[DFT (r2SCAN)] ordered LiBa₀.₅Sr₀.₂₅Ca₀.₂₅P in C2/m, #12, +1.5% strain along the [100] axis, no transverse cell relaxation: hole mass (harmonic mean over directions) = 0.301 m_e
[SCAN+rVV10] V6Cr2Mo3In in Immm, at 9 GPa: calculated band gap = 0.00 eV